At the LAK ΔSCF on r2SCAN geometries level, an In atom (neighbours O at 2.16, 2.17, 2.19 and 2.28 Å; H at 1.76 Å; nearest metal Zn at 3.07 Å; 1.76 Å from the defect) at interstitial H (charge -1; as H on metal; nearest metals In at 1.8 Å, Zn at 2.1 Å, In at 2.8 Å, Ga at 3.1 Å and Zn at 3.3 Å) in amorphous InGaZnO$_{4}$ cooled from the melt at 270 K/ps (remark: not checked against measurements; a learned potential made the glass; usually not the lowest form at this charge; includes a lasting rearrangement of the glass; without the cell's charged background, about 0.2 eV higher per unit of positive charge) shows a core-level In 3d binding-energy shift (relative to its element's mean in the defect-free film) of 0.05 eV.